DFT (r2SCAN) predicts that SrAuSn (C2/m) has a principal EFG component V_zz at the Au site of 16.6 ×10²¹ V/m² and an EFG asymmetry parameter η at the Au site of 0.32.
DFT (r2SCAN) predicts that YScMg₄ (C2/m) has a density of states at the Fermi energy of 0.75 per eV per atom and a bare electronic specific heat coefficient γ of 10.62 mJ/(mol K²).
r2SCAN+rVV10 and r2SCAN predicts that demicheleite-(Cl) (BiSCl) has a hole polaron effective mass of 1.4 m0.
DFT (r2SCAN) gives Li₂ZnSnSe₄ (Pc) a hole polaron effective mass of 1.2 m0.
r2SCAN+rVV10 with HSE06 band edges predicts that a Rb interstitial in Rb₃Tl₂I₅ (C2/m) (remark: further charges may be stable) has a (+1/0) level relative to the valence band maximum of 2.33 eV and a (+1/0) level's depth below the conduction band minimum of 1.48 eV.
DFT (r2SCAN) predicts that ScHfAu (C2/m) has an absolute value of the nuclear quadrupole coupling constant of hafnium of 1248 MHz, a highest Hf NQR frequency of 240 MHz, a principal EFG component V_zz at the Au site of 7.16 ×10²¹ V/m², an EFG asymmetry parameter η at the Au site of 0.94, an absolute value of the nuclear quadrupole coupling constant of gold of 94.7 MHz and a highest Au NQR frequency of 53.9 MHz.
r2SCAN with HSE06 band edges predicts that a Te atom occupying a Sb lattice site in MgSb₂O₄ (P4₂/mbc) has a (-1/-3) level's depth below the conduction band minimum of 0.12 eV.
r2SCAN+rVV10 predicts that HgIn₂ThI₆ (R3) has a principal EFG component V_zz at the Hg site of -1.25 ×10²¹ V/m², an EFG asymmetry parameter η at the Hg site of 0.00, an absolute value of the nuclear quadrupole coupling constant of mercury of 11.7 MHz and a highest Hg NQR frequency of 5.83 MHz.
r2SCAN with HSE06 band edges gives Nd on Y's site in YVO4 (Cmcm) (in the growth that favours it most) (remark: further charges may be stable) a formation energy at the VBM for charge state 0 of 0.83 eV.
r2SCAN with spin–orbit coupling gives VWCoIr (Pmmm) a MAE per unit volume of 1.16 MJ/m³ and a magnetic anisotropy energy (MAE) of 0.39 meV per magnetic atom.
DFT (r2SCAN) gives the 193Ir Mössbauer spectrum of Ca₂Mg₃Ir₂ (C2/m) a QS(Ir) of -2.58 mm/s, a principal EFG component V_zz at the Ir site of -14.7 ×10²¹ V/m² and an EFG asymmetry parameter η at the Ir site of 0.94.
r2SCAN with HSE06 band edges gives Ti vacancy in LiNbO3-type ZnTiO3 (R3c) a (+1/0) level relative to the valence band maximum of 1.50 eV, a (+1/0) level's depth below the conduction band minimum of 3.07 eV, a (0/-4) level relative to the valence band maximum of 1.57 eV and a (0/-4) level's depth below the conduction band minimum of 3.00 eV.
r2SCAN+rVV10 predicts that BAsO₃ (P2₁/c) has a vibrational Helmholtz free energy at 600 K of 0.0 meV per atom.
DFT (r2SCAN) gives ScHf₂Pt₂ (P4/mbm) a principal EFG component V_zz at the Hf site of 16.5 ×10²¹ V/m² and an EFG asymmetry parameter η at the Hf site of 0.34.
DFT (r2SCAN) predicts that Mg2ZnAs2 (P3m1) has a hole polaron effective mass of 0.42 m0.
Experiment gives the interface of GaAs with In0.5Al0.5P a conduction band offset of 0.31 eV (In0.5Al0.5P's edge is the higher). HSE06 with spin–orbit coupling gives the interface of InAlP (50% In) with gallium arsenide, (001) orientation, at the in-plane lattice constant of In₀.₀₆₂₅Ga₀.₉₃₇₅As a band offset CBM(second layer) − CBM(first layer) of -0.256 eV.
DFT (r2SCAN) predicts that La₂CeAu₂Zn₂Si₄ (Immm) has an average Bader volume per La atom of 21.9 Å³, an average Bader volume per Ce atom of 21.2 Å³, an average Bader volume per Au atom of 26.7 Å³, an average Bader volume per Zn atom of 15.6 Å³ and an average Bader volume per Si atom of 20.1 Å³.
DFT (r2SCAN) predicts that Mg4Se3S (Pmn21) (remark: signs depend on the cell's orientation) has a SHG coefficient d33 of -0.62 pm/V.
r2SCAN shifted to the HSE06 gap gives AgZn₂WO₆ (P2₁/c) an α_direct at λ = 589 nm of 6.7 per μm.
DFT (r2SCAN) predicts that IrPt₃B₂ (C2/m) has a principal EFG component V_zz at the Ir site of -18.7 ×10²¹ V/m², an EFG asymmetry parameter η at the Ir site of 0.01, an absolute value of the nuclear quadrupole coupling constant of iridium of 369 MHz and a highest Ir NQR frequency of 184 MHz.
r2SCAN+rVV10 gives Rb₂MoO₂S₂ (C2/c) (300 K) a heat-capacity-weighted mean anharmonic linewidth relative to frequency (%) of 3.0.
DFT (r2SCAN) predicts that La₂AuGa₄Al₃ (P4̄m2) has a principal EFG component V_zz at the Au site of -12.4 ×10²¹ V/m² and an EFG asymmetry parameter η at the Au site of 0.00.
r2SCAN+rVV10 and r2SCAN predicts that AgCuIn₂Te₄ (I4̄) has a hole polaron effective mass of 0.54 m0.
r2SCAN with spin–orbit coupling predicts that Zr₂CrPd (P4/mmm) has a μ_orb of Zr (spins ∥ c) of -0.011 μB and a m_orb(Zr) for M ∥ a of -0.010 μB.
DFT (r2SCAN) predicts that SrYAl₃O₇ (Cmm2) has a refractive index for light polarized along the a axis of 1.766, a n (E ∥ b) of 1.738 and a refractive index for light polarized along the c axis of 1.747.
r2SCAN with spin–orbit coupling gives TiFeAs (P4/nmm) a μ_orb of Fe (spins ∥ c) of 0.054 μB, a m_orb(Ti) for M ∥ a of -0.012 μB and a m_orb(Fe) for M ∥ a of 0.055 μB.
r2SCAN+U predicts that PbNi(SeO₃)₂ (Cmc2₁) has a u_rms(Se) along a at 298 K of 0.083 angstrom, a b-axis RMS displacement of Se at 298 K of 0.092 angstrom, a square root of the c-axis mean-square displacement (MSD) of Se at 298 K of 0.085 angstrom, a u_rms(O) along a at 298 K of 0.107 angstrom, a b-axis RMS displacement of O at 298 K of 0.114 angstrom and a square root of the c-axis mean-square displacement (MSD) of O at 298 K of 0.109 angstrom.
r2SCAN with HSE06 band edges predicts that a Pm atom occupying a Ca lattice site in Ca₂ZrO₄ (Pbam) (Δμ at the growth limit of lowest defect ΔH_f) (remark: further charges may be stable) has a formation energy at the VBM for charge state 0 of 0.58 eV.
DFT (r2SCAN) gives NiV₂Se₄ (P3̄m1) a Néel transition temperature of 344 K, a mean-field transition temperature T_MF of 497 K, an asymptotic Curie temperature of -159 K and a spin wave (SW) bandwidth W_SW of 222 meV.
DFT (r2SCAN) gives Nb₂FeCoIr₂Zn₂ (P4̄m2) a principal EFG component V_zz at the Co site of -0.65 ×10²¹ V/m², an absolute value of the nuclear quadrupole coupling constant of cobalt of 6.56 MHz and a highest Co NQR frequency of 1.38 MHz.
DFT (r2SCAN) predicts that PrFe2Si2 (I4/mmm) has a spin-wave stiffness coefficient of 436 meV Å² and an A_ex of 11 pJ/m.
DFT (r2SCAN) predicts that Fe₆GeSi (P4/mmm) has a Re(ε) at 633 nm of 0.19.